First-principles data

We ran r2SCAN+rVV10 on CuHg2BS4 (I-4) and found that its calculated energy gap is 0.5 eV. When Y4Sb3Se (Cmmm) is calculated with r2SCAN+rVV10, the particle elongation (Gibbs–Wulff construction) is 1.06, the Wulff shape flatness is 1.001, the mean surface energy of the equilibrium morphology is 0.71 J/m^2, the nanoparticle formation energy (size 5 nm) is -1.391 eV atom⁻¹ and the sphericity (Wulff construction) is 0.81. When CdGaSbTe (R3m, No. 160) is calculated with r2SCAN+rVV10, the atomic volume is 31 Å³ per atom. We ran GGA-PBEsol on WPd72Si23 (P1) and found that its atomic volume is 14 Å³ per atom. We ran r²SCAN on the (212) surface of YWN2 (Pnma) and found that its surface energy γ is 1.9 J/m^2. We ran r²SCAN on Ti2Rh (I4/mmm) and found that its compression modulus is 174 GPa. We ran r²SCAN on BiLa₃S₆ (R3̄, No. 148) and found that its formation energy from the elements is -2.0 eV atom⁻¹. We ran a hydrogen-like model (on r2SCAN's band mass) on the Naᵢ defect in bixbyite In₂O₃ (Ia3̄, No. 206) (remark: a hydrogen-like estimate) and found that its donor level below the CBM is 0.03 eV and its ionization energy of the deepest defect level, measured from the nearer band edge is 0.03 eV. When ordered HgSe₀.₇₅S₀.₂₅ (P3₂21, No. 154) is calculated with r2SCAN+rVV10, the calculated energy gap is 1.2 eV. When the (0 2 1) facet of Ge₃Pt₉Tb₂ (C2/c, No. 15) is calculated with r²SCAN, the surface energy γ is 1.5 J/m^2. We ran r²SCAN on the (100) surface of C15 HfNi2 (Fd-3m) and found that its ΔE_ads of undissociated NH₃ at the r²SCAN level is -1.33 eV. We ran G0W0@r2SCAN on MgBeSi2P4 (I-4) and found that its calculated direct bandgap E_g,dir (G0W0 with SOC) is 2.24 eV and its calculated G0W0+SOC direct–fundamental gap difference is 0.00 eV.